First-principles data

We ran r²SCAN+rVV10 on I_S in 3R-MoS2 (on the 3a site with 3 Mo neighbours at a mean 2.40 Å) and found that its Bader charge on I for defect charge state q = +1 is -0.06 e, its Bader charge on I for defect charge state q = 0 is -0.12 e and its Bader charge on I for defect charge state q = -1 is -0.18 e.

When In on Hf's site near the interface of amorphous HfO2 on amorphous InGa3Zn2O8 (5.7 Å into the amorphous HfO2 from interface 2, at a site bonded to 7 O) is calculated with HSE06 hybrid DFT (remark: one site in one model), the total spin magnetization in charge state 0 is 1 Bohr magnetons, the distance from the In atom to its nearest bonded neighbor, O, in the 0 charge state is 2.043 Å, the q_IAO(In), charge state 0 is 1.19 e and the largest atomic Hirshfeld spin population, on O, charge state 0 is 0.66 Bohr magnetons.

We ran r2SCAN meta-GGA on a N_O-N_O pair in rhombohedral LaAlO3 (space group R-3c) (charge 0, C1 symmetry, atom: one of the defect's two N, with 1 N, 2 Al and 4 La as neighbours) and found that its highest single-atom vibrational wavenumber with all other atoms frozen is 678 cm^-1, its middle principal Einstein frequency of the atom with the rest of the lattice held fixed is 453 cm^-1 and its Einstein wavenumber along the softest principal axis (all other atoms fixed) is 412 cm^-1.

When the reaction AsH2* → AsH* + H* (decomposition of an adsorbed fragment; the group's H moves to a surface As atom that is three or more bonds from its site) at two bonded surface atoms (In-AsH2 and As-H) on otherwise adsorbate-free InAs(110) surface (1.57 nm² cell) is calculated with r²SCAN+rVV10 (remark: this method missed its lab check on barriers; a higher saddle may lie on the way; the surface rearranged as it relaxed), the E_act is 1.19 eV and the energy barrier of the reverse step is 0.32 eV.

We ran r²SCAN+rVV10 on rock salt Al0.75Sc0.25N with C on 4.17% of the anion sites and O on 4.17% of the anion sites (stress-free, one quasi-random Al36Sc12C2N44O2 cell) and found that its average AIM (Bader) charge of Al is 2.53 e, its average AIM (Bader) charge of Sc is 1.89 e, its average AIM (Bader) charge of N is -2.38 e, its average AIM (Bader) charge of C is -2.75 e and its average AIM (Bader) charge of O is -1.62 e.

We ran LAK on r²SCAN geometries on an H atom (of a hydroxyl; nearest O at 0.971 and 2.40 Å; its O has In at 2.17 Å (which has 5 O), In at 2.26 Å (6 O), Zn at 2.26 Å (5 O)) at interstitial H (charge +1; as a hydroxyl; nearest metals In at 2.6 Å, Zn at 2.7 Å, In at 2.8 Å, Zn at 2.9 Å and In at 3.0 Å) in In-Ga-Zn oxide (amorphous, 1:2:1 metal atomic ratio) (remark: such values missed their lab check, which had only other elements; a learned potential made the glass) and found that its nuclear quadrupole coupling constant C_Q of ²H is 0.285 MHz and its η (EFG) is 0.04.

We ran DLPNO-CCSD(T)/CBS//B3LYP-D4 plus ωB97M-V/SMD solvation on rupture of the silicon–carbon bond of the low-k organosilicate model compound Si(OH)3-CH3 by HF in an aqueous medium (2 further explicit waters, etchant at 1 mol/L, an alternative to the lowest path found, associative path) (remark: this method missed its lab check) and found that its maximum Gibbs energy rise from the reactants or any minimum to a later transition state at 25 °C is 186.1 kJ/mol.

We ran r2SCAN meta-GGA on Zr on Al's site next to Zr on Al's site in alpha-Al2O3 (space group R-3c) (charge -2, atom: O with 2 Al at 1.72 to 1.81 Å and 2 Zr at 2.11 to 2.13 Å, 2.1 Å from the defect) and found that its O Bader charge q (ground state) is -1.56 e and its Δq_Bader(O) relative to the pristine bulk is 0.11 e.

We ran r2SCAN meta-GGA on Mg segregated at the Σ9 (114)[1-10] symmetric tilt grain boundary in fcc Rh (one solute atom per 1.23 nm²) (remark: only its sign was checked against measurements; the host has moments that may be an artifact; the fracture surfaces are metastable) and found that its Rice-Wang ΔW_sep per solute, no solute migration to a better surface site after cleavage (< 0 embrittling) is 0.22 eV and its change in the Griffith work of interfacial separation due to the solute (solute left at the site where cleavage finds it) is 0.03 J/m2.

When an O atom (bonded to 2 Ga and 1 Zn; 2.76 Å from the defect) at interstitial H (charge +1; as a hydroxyl; nearest metals Zn at 2.4 Å, Zn at 2.4 Å, Zn at 2.5 Å, Zn at 2.7 Å and In at 2.7 Å) in amorphous In-Ga-Zn oxide (In:Ga:Zn = 1:1:4) is calculated with LAK on r²SCAN geometries (remark: such values missed their lab check; a learned potential made the glass), the ¹⁷O NMR quadrupolar coupling parameter C_Q is 4.17 MHz.

When the gas-phase dissociative ionization e⁻ + MnCp(CO)2(PF3) → MnCp(CO)2 + PF3⁺ + 2 e⁻ is calculated with r²SCAN-D4//ωB97X-D3(BJ) (remark: not checked against measurements; the double hybrid and the other functionals disagree; a ground state's spin is unsure), the thermochemical threshold at 0 K is 13.29 eV.

When F elimination from adsorbed ZrF3 to adsorbed ZrF2 on Si-terminated ZrSi2(021) (lattice axes c < a < b) is calculated with harmonic transition-state theory on rev-vdW-DF2 (remark: this method missed its lab check on barriers), the log₁₀ of the forward rate constant kf (s⁻¹) at 200 °C is 2.8, the log₁₀ of the forward rate constant kf (s⁻¹) at 300 °C is 4.6, the log₁₀ of the forward rate constant kf (s⁻¹) at 400 °C is 5.8 and the log10 kb (s⁻¹ per site, unit coverages) at 300 °C is 6.9.

We ran r2SCAN meta-GGA on a N_O-V_O pair in cubic Sc2O3 (space group Ia-3) (charge -1, C1 symmetry) and found that its ⟨d(N–Sc)⟩ over 4 Sc neighbors of the defect N is 2.069 Å and its net spin magnetic moment is 0 Bohr magnetons.

When H2 adsorbed on Al/Sc-terminated Al3Sc(111) precovered with 4.3 N(CH3)2 per nm² (1.16 nm² cell) is calculated with rev-vdW-DF2, the Bader charge on the adsorbate (net) is -0.14 e, the Δφ on adsorption is -0.03 eV and the highest adsorbate normal-mode frequency (harmonic approximation) is 3485 cm^-1.

We ran r²SCAN+rVV10 on a Cl atom (bonded to B; accepting 2 H bonds from O; one of 3 alike) of intact adsorbed BCl3 on MgO with a hydroxylated (111) face carrying bridging OH at an areal density of 13.1 nm⁻² (coverage 1.09 per nm²) (remark: a bond of the surface opens) and found that its Cl-B bond distance is 1.92 Å, its shortest H···acceptor distance among hydrogen bonds accepted from O is 2.22 Å and its vertical distance above the highest heavy atom of the adsorbate-free surface is 2.5 Å.

We ran r²SCAN on HSE06 geometries on In on Ga's site next to Mg on Ga's site in β-Ga2O3 (space group C2/m) (charge +1, spin 1, on the Ga site with 6 O at a mean 2.00 Å and the Ga site with 6 O at a mean 2.00 Å, about C1 symmetry, nucleus: In with 6 O at 2.07 to 2.20 Å, part of the defect, 3.66 Å from the atom with the most spin) and found that its e²Qq/h of ¹¹⁵In is 112 MHz and its Voronoi atomic spin population ρ is 0.000 electrons.

We ran transition-state theory on rev-vdW-DF2//r²SCAN+rVV10 on the etch step (*N)2(*NH)SiF + HF(g) + HF(g) → (*N)(*NH)SiF2 + *NH + HF(g) (HF breaking the Si-N back bond (to *N), with a second HF as the proton's relay) on amorphous Si3N4 with 4.3 F and 4.3 NH per nm² (at the Si that starts bonded to F at 1.59, N at 1.69, N at 1.80 and N at 1.84 Å, whose 1.80 Å bond breaks, 1.16 nm² cell) (remark: r2SCAN+rVV10 missed its lab check on barriers; its edge-sharing tetrahedra may be unusually reactive; one patch of a glass that a learned potential made; one site of one small amorphous model; the surface is metastable, as it has a lower form) and found that its log₁₀ of the surface reaction rate constant k (s⁻¹) from the adsorbed state at 25 °C is -8.7, its log₁₀ of the surface reaction rate constant k (s⁻¹) from the adsorbed state at 250 °C is -0.1 and its log₁₀ of the surface reaction rate constant k (s⁻¹) from the adsorbed state at 600 °C is 4.5.

We ran PBEsol on HSE06 geometries on Y_Ge in argutite (GeO2) (charge +1, spin 1, about C2v symmetry, nucleus: Y with 8 O at 2.04 to 2.85 Å, part of the defect, 2.32 Å from the atom with the most spin) (remark: not a gapped ground state in this method; the isotropic part lacks core polarization) and found that its isotropic hyperfine constant a of yttrium-89 is 2.75 MHz and its anisotropic ⁸⁹Y hyperfine parameter b (A∥ = a + 2b) is -0.02 MHz.

We ran harmonic transition-state theory on RPBE//rev-vdW-DF2 on the reaction IrCl(CO)3* + Si* → Ir(CO)3* + SiCl* on Si-terminated IrSi(011) (axes b < a < c) precovered with 7.6 Si per nm² (1.57 nm² cell) (remark: an adsorbed state may be short-lived; it may split as it lands; the path may rise further; only an estimate, as no saddle converged; may be too fast, as any rise to the separated fragments isn't counted) and found that its log10 of the forward rate coefficient in s⁻¹ per surface site at 200 °C, for unit coverages of the reactants is 5.1, its log10 of the forward rate coefficient in s⁻¹ per surface site at 300 °C, for unit coverages of the reactants is 6.4 and its log10 of the forward rate coefficient in s⁻¹ per surface site at 400 °C, for unit coverages of the reactants is 7.4.

We ran binary-encounter-Bethe (BEB) theory on G0W0 levels//ωB97X-D3(BJ) on gaseous MoO2 (name: molybdenum dioxide) (remark: not checked against measurements) and found that its total cross section for ionization by electron impact at 70 eV is 8.47 Å², its total cross section for ionization by electron impact at 100 eV is 8.48 Å², its total cross section for ionization by electron impact at 200 eV is 7.10 Å², its total cross section for ionization by electron impact at 500 eV is 4.37 Å² and its total cross section for ionization by electron impact at 1000 eV is 2.70 Å².

When Br adsorbed on the Si-terminated (112) surface of tetragonal MoSi2 with 12.1 preadsorbed O atoms per nm² (1.24 nm² cell) is calculated with rev-vdW-DF2 (remark: this method missed its lab check on clean surfaces; the surface itself rearranges; the layer rearranges into a higher form than its reference, and a lower one may exist; the layer has a lower arrangement that the search missed; may include a further rebuilding of the surface), the E_ads (negative if bound) is -3.25 eV and the ΔΔE_ads vs. clean surface (positive = weaker binding) is 0.00 eV.

When the etch step (*Ge)2(*GeI)GeI + H2O(g) → (*Ge)2GeI(OH) + *GeHI (H2O breaking the Ge-Ge dimer bond) on Ge(100) 2×1 with both atoms of every dimer bearing one I (1.28 nm² cell) is calculated with r²SCAN+rVV10, the length of the Ge–O bond formed in the reaction, in the product geometry is 1.80 Å and the length of the Ge–H bond formed in the reaction, in the product geometry is 1.55 Å.

We ran harmonic transition-state theory on r²SCAN+rVV10//rev-vdW-DF2 on the reaction Ru(cyclo[C(CHCH3)CHCHCHCH])(dmpd)* → Ru(dmpd)* + cyclo[C(CHCH3)CHCHCHCH]* on Ru(0001) (dmpd: 2,4-dimethylpentadienyl) (remark: the same calculation in rev-vdW-DF2 missed its lab check on barriers; an adsorbate's ring lies on the surface, and has nearly left its metal) and found that its log₁₀ of the forward rate constant kf (s⁻¹) at 200 °C is 5.4, its log₁₀ of the forward rate constant kf (s⁻¹) at 300 °C is 6.8 and its log₁₀ of the forward rate constant kf (s⁻¹) at 400 °C is 7.8.

When the second intermediate in the aqueous cleavage of the Si-Si bond of SiH3-SiH3 (a cluster model of silicon) by HF2⁻ (2 further explicit waters, etchant at 1 mol/L, associative path; at this point: with the bond broken and a new group on the center) is calculated with B3LYP-D4/C-PCM, the internuclear distance of the scissile Si–Si bond to the leaving group is 4.128 Å, the Si–F distance to the incoming group is 1.649 Å and the new bond–leaving group bond angle is 81 degrees.

When the prereaction complex for the ligand exchange GaH(C2H5)2(g) + AlH3(g) → GaH2(C2H5)(g) + AlH2(C2H5)(g) (singlet) is calculated with ωB97M-V//ωB97X-D3(BJ) (remark: not checked against measurements), the enthalpy relative to the separated reactants at 298 K is -124.1 kJ/mol.

We ran optB86b-vdW on the intermediate state of parallel-stacked bilayer GaSe midway between the AbbA BccB and AbbA CaaC configurations (at -4% biaxial strain, sites lettered from the bottom, anions in capitals) (remark: not checked against measurements; sensitive to the choice of valence shells) and found that its stacking energy relative to AbbA BccB is 11.66 meV per unit cell and its perpendicular distance between facing atomic planes of neighbouring layers is 3.383 Å.

We ran HSE06 hybrid DFT on Sb_Zn in wurtzite ZnO (space group P6_3mc) (net spin 0 μB at charge +3 and 1 μB at charge +2, in a metastable form at charge +2) (remark: one charge is never the lowest (negative U)) and found that its ΔQ (+3/+2) is 1.69 amu^½ Å and its maximum ionic displacement between the +3 and +2 charge states is 0.16 Å.

We ran rev-vdW-DF2 on TiCpCl3 adsorbed on Si-terminated C54-TiSi2(111) precovered with 8.8 Si per nm² (1.36 nm² cell) and found that its Bader charge on the adsorbate (net) is -0.08 e, its Δφ on adsorption is -0.28 eV and its highest adsorbate normal-mode frequency (harmonic approximation) is 3162 cm^-1.

When the reaction Co(tmeda)Cl2* → Co(CH3N(CH2)CH2CH2N(CH3)CH3)Cl2* + H* on Co/Si-terminated CoSi(100) precovered with 6.4 Cl per nm² (1.56 nm² cell, tmeda: tetramethylethylenediamine) is calculated with RPBE//rev-vdW-DF2 (remark: the barrier may be too low, as DFT didn't follow the whole path; any barrier to entering the layer is left out), the TS energy vs. gas-phase reactant is 2.69 eV.

We ran r2SCAN meta-GGA on (100) cleavage through a layer of substitutional Sb on Cu sites in Cu (space group Fm-3m) (3.92 Sb per nm² or 1 per 4 primitive cells of the plane, neutral cell, cut between atomic planes 1.79 Å apart, with Sb in the crystal before cleaving) (remark: estimated from the stress that remains) and found that its elongation along the sheet normal is 0.35 Å.

When an As_Si-Si_i pair in diamond cubic Si (space group Fd-3m) (net spin 1 μB at charge 0 and 0 μB at charge -1) is calculated with HSE06 hybrid DFT (remark: it has rearranged away from the named sites), the acceptor ionization energy (0/-) is 0.80 eV and the (0/-) defect level below the bottom of the conduction band is 0.34 eV.

We ran ωB97M-V/C-PCM//B3LYP-D4 on the aqueous oxidation of the Si-Si bond of Si(BH3⁻)(SiH3)(OH)-SiH3 (a cluster model of silicon with boron) by H2O2 (3 further explicit waters, etchant at 1 mol/L, a second alternative to the lowest path found, multistep oxidation) (remark: this method missed its lab check; rough, as a constrained structure stands in for a saddle) and found that its maximum Gibbs energy rise from the reactants or any minimum to a later transition state at 25 °C is 130.8 kJ/mol.